Calculations on gaseous Ru(EtCp)Me(CO)⁺ (doublet, cation of: carbonyl(ethylcyclopentadienyl)(methyl)ruthenium) with ωB97X-D3(BJ) yield a Hirshfeld charge q(Ru) of 0.51 e, a Hirshfeld partial charge on the C5H4Et ligand of 0.41 e, a methyl ligand Hirshfeld charge q(Me) of -0.01 e, a Hirshfeld partial charge on the carbonyl (CO) ligand of 0.09 e, a Hirshfeld ρs(Ru) of 0.76 and a Hirshfeld spin population on the ethylcyclopentadienyl ligand of 0.12.
Calculations on N trapped at a vacancy of Au in AuAl2 in Fm-3m (N next to 4 Al, including the vacancy's formation, N taken from N2 gas, removed Au referred to the pure element) with r2SCAN+rVV10 on rescaled r2SCAN geometries (remark: not checked against measurements) yield an E_sol (no ZPE) of 1.86 eV and an E_sol incl. r2SCAN ZPE of 1.86 eV.
Calculations on one CH4 molecule in non-crystalline SiO2 (at the migration bottleneck of one glass model, inside a ring with 9 Si and 9 O members, centred 2.05 Å from the nearest atom before gas insertion, tightest contact 1.96 Å from guest H to host O) with r2SCAN+rVV10 (remark: not checked against measurements; a learned potential made the glass) yield an activation energy for permeation, from the gas phase to the top of the easiest path through the glass of 1.51 eV, a migration barrier from the lowest-energy site to the highest saddle point on the most favorable path through the glass of 1.89 eV and a change in the permeation barrier due to zero-point motion of 0.13 eV.
Calculations on substitutional Y on the N site (Y_N) in freestanding monolayer h-BN with rev-vdW-DF2 (remark: the electrons may not be bound; the same atoms are lower as another defect; the conduction band edge is a weakly bound state; such values missed their lab check) yield a (0/-) acceptor level below the conduction band of 0.72 eV.
Calculations on gaseous GeH2(OMe) (name: dihydrido(methoxo)germanium) with B2GP-PLYP-D3(BJ)//ωB97X-D3(BJ) (remark: not checked against measurements) yield a VIE of 8.22 eV, an IE_ad of 7.20 eV, a vertical electron affinity of 0.96 eV, an adiabatic EA of 1.75 eV and a first VDE of the corresponding monoanion of 2.48 eV.
Calculations on vacancy-assisted Ru migration in TiC in #225 (C sublattice, paired with V_C, rich limits at the elemental references or the onset of spontaneous vacancy formation, other compounds not considered) with optB86b-vdW on r2SCAN geometries (remark: the same calculation in r2SCAN missed its lab check; diffusion in real samples may be far faster) yield an activation energy of diffusion with equilibrium vacancies, Ti-rich of 1.90 eV and an activation energy of diffusion with equilibrium vacancies, C-rich of 2.76 eV.
Calculations on a C atom (bonded to H and 2 C; C-C 1.39 Å; the lower in binding energy of 2 such) of gaseous aniline (gas phase, single molecule) with r2SCAN+rVV10 yield a length of the C–H bond of 1.08 Å.
Calculations on an O atom (bonded to 1 In, 1 Ga and 1 Zn; 3.40 Å from the defect) at interstitial H (charge -1; as H on metal; nearest metals Zn at 1.6 Å, In at 2.0 Å, In at 2.4 Å, Zn at 2.8 Å and Ga at 3.7 Å) in a-InGaZnO (In:Ga:Zn = 2:1:1) with LAK on r2SCAN geometries (remark: such values missed their lab check; a learned potential made the glass; usually not the lowest form at this charge; includes a lasting rearrangement of the glass) yield a ¹⁷O quadrupole coupling constant (C_Q) of 5.78 MHz.